First-principles data

lead sulphate (No. 88) / r²SCAN / volumetric mass density: 6.34 g/cc / energy relative to the most stable decomposition products: 32 meV per atom / E_coh: 4.41 eV/atom; vs experiment: PbSO4 (Pnma): cohesive energy 2390.4 kJ/mol (298.15 K, atomisation enthalpy at 298 K); PbSO4 (anglesite, Pnma): density 6.2 g/cm³
As2FeGa (No. 122) / r²SCAN / volumetric mass density: 5.17 g/cc / energy relative to the most stable decomposition products: 172 meV per atom / E_coh: 3.42 eV/atom
As4GaNa3Sr3 (No. 186) / r²SCAN / volumetric mass density: 3.86 g/cc / energy relative to the most stable decomposition products: -22 meV per atom / E_coh: 3.09 eV/atom
NbP3Zr2 (No. 194) / GGA-PBEsol / volumetric mass density: 5.88 g/cc / density of states at the Fermi energy: 0.57 per eV per atom
AlBa3Sb3 (No. 64) / r²SCAN / volumetric mass density: 4.87 g/cc / energy relative to the most stable decomposition products: -38 meV per atom / E_coh: 3.62 eV/atom; vs experiment: density 4.998 g/cm³ (orthorhombic, X-ray density)
SrSn3 (Pm-3m) / r²SCAN / volumetric mass density: 6.47 g/cc / energy relative to the most stable decomposition products: 73 meV per atom / E_coh: 3.27 eV/atom / density of states at the Fermi energy: 0.25 per eV per atom
Hg3Tl7 (P63mc) / r²SCAN / volumetric mass density: 11.35 g/cc / energy relative to the most stable decomposition products: 20 meV per atom / E_coh: 1.59 eV/atom / density of states at the Fermi energy: 0.41 per eV per atom
CaF6Rb4 (No. 167) / r²SCAN / volumetric mass density: 3.69 g/cc / E_coh: 4.18 eV/atom
monoclinic silver monoxide / r²SCAN / volumetric mass density: 7.60 g/cc / energy relative to the most stable decomposition products: -36 meV per atom / E_coh: 3.01 eV/atom; vs experiment: density 7.44 g/cm³ (293 K)
Cs2SiTe4Zn (No. 44) / r²SCAN+rVV10 / volumetric mass density: 4.56 g/cc / energy relative to the most stable decomposition products: 19 meV per atom / E_coh: 3.02 eV/atom
C15 Al2Sc / r²SCAN / volumetric mass density: 3.05 g/cc / energy relative to the most stable decomposition products: -54 meV per atom / E_coh: 4.27 eV/atom / density of states at the Fermi energy: 0.56 per eV per atom; vs experiment: density 3.017 g/cm³ (X-ray density)
alpha-beryllium diiodide (No. 72) / r²SCAN+rVV10 / volumetric mass density: 4.28 g/cc / energy relative to the most stable decomposition products: 13 meV per atom / E_coh: 2.90 eV/atom; vs experiment: density 4.325 g/cm³ (orthorhombic, 298 K); BeI2 (phase not stated): cohesive energy 179.9 kcal/mol
BaP2Re2 (No. 139) / GGA-PBEsol / volumetric mass density: 9.59 g/cc / density of states at the Fermi energy: 0.71 per eV per atom
Mg3Pt2Hg (P4/mmm) / r²SCAN / volumetric mass density: 10.73 g/cc / energy relative to the most stable decomposition products: 4 meV per atom / E_coh: 3.51 eV/atom / density of states at the Fermi energy: 0.26 per eV per atom
CdGeHgSe4 (No. 82) / r²SCAN+rVV10 / volumetric mass density: 6.30 g/cc / energy relative to the most stable decomposition products: 0 meV per atom
GeI4Tl2 (No. 189) / r²SCAN+rVV10 / volumetric mass density: 6.27 g/cc / energy relative to the most stable decomposition products: 16 meV per atom / E_coh: 2.62 eV/atom